Calculated properties

ABC-type thermal ALD of Co on Co(0001) (A = CoH(PF3)4, B = O2, C = CH3OH) (doses: 10 Pa for 2 s then 100 Pa for 10 s then 100 Pa for 10 s, with 5 s purges) was studied in a mean-field microkinetic model on optB88-vdW//rev-vdW-DF2 (worse than guessing on published processes) (remark: this model missed its lab check; unlimited, CVD-like growth from an endless supply of gas, with solid C favoured; not yet steady), where its net Co growth per cycle (200 °C) equals 11 atoms/nm². thermal CoSi2 ALD on the Co/Si termination of CoSi2(110) with an added H2 pulse after each Co(iPr-dad)2/SiCl4 sequence (doses: 10 Pa for 2 s then 100 Pa for 10 s then 100 Pa for 10 s, with 5 s purges, iPr-dad: 1,4-diisopropyl-1,4-diazabutadiene) was studied in a mean-field microkinetic model on rev-vdW-DF2 (worse than guessing on published processes) (remark: this model missed its lab check; the model has no sink for the precursor's carbon, so any that stays limits growth; some by-products' volatility is assumed; no growth of CoSi2, with solid C favoured; that may be false, as this functional puts deposition too far uphill), where its net Co growth per cycle (400 °C) equals 0.048 atoms/nm² and its net Si growth per cycle (400 °C) equals 0.095 atoms/nm².